Calculated properties

BiPt₂RbFr₃Sb₃ (Pm), (1 0 1̄) slab by r2SCAN+rVV10 -> surface formation energy 0.26 J/m²